When VCl₂ in No. 12 ([010]–[001] shear strain: +1.5%) is calculated with PET-OMat-S+D3(BJ) (machine-learned potential) (remark: doubtful: it relaxed to a cell whose proportions differ from the given one's by over 8%), the highest zone-centre vibration of the computed cell is 290.8 cm⁻¹, the energy relative to the unstrained cell is 0.091 meV/atom and the shear stress is 0.096 GPa.

We ran r2SCAN on Al5As3Sb2 in I-4m2 and found that its formation energy is -0.46 eV/atom.

We ran PBEsol on Sr₂FeCuO₆ in No. 148 and found that its density of states within about 0.2 eV of the Fermi level is 0.464 states/eV per atom, its spin polarisation near the Fermi level is -32.75 % and its largest spin moment on one atom is 2.330 μB.

We ran r2SCAN on NbTa₂W₃ in No. 10 and found that its computed band gap is 0.00 eV.

We ran HSE06 on La₃Fe₆Si₂Ge in No. 12 (remark: doubtful) and found that its volume is 20.2 Å³/atom.

When Ga₂Al₂As₃Sb in No. 35 (+3% [010] uniaxial strain, lateral dimensions fixed) is calculated with PBEsol, the lowest optical phonon at the zone centre (negative if imaginary) is 66.70 cm⁻¹.

When CaPbF₆ in No. 225 (under 4 GPa) is calculated with SG4, the lowest optical phonon at the zone centre (negative if imaginary) is -78.48 cm⁻¹, the mean electronic relative permittivity is 2.073, the long-wavelength refractive index (mean over directions) is 1.440 and the birefringence (extraordinary less ordinary index) is 0.000.

We ran HSE12s+SOC on Au3CuAg2 in C2/m (+3% uniaxial strain along [010]) and found that its density of states within about 0.2 eV of the Fermi level is 0.217 states/eV per atom, its energy relative to the unstrained cell is 1.910 meV/atom and its uniaxial stress, positive in tension is 0.638 GPa.

We ran TPSS on GaAl2BP4 in P3m1 and found that its computed band gap is 0.88 eV.

We ran MN15 on Zn₂SnGeP₄ in No. 82 ([100]–[001] shear strain: +1.2%) and found that its computed band gap is 3.15 eV.

We ran PET-OMAD-S (machine-learned potential) on CaO₂ in No. 15 and found that its bulk modulus is 95 GPa.

We ran HSE06 on InAuSn in No. 216 (remark: without LO-TO splitting) and found that its highest zone-center phonon frequency is 113 cm-1.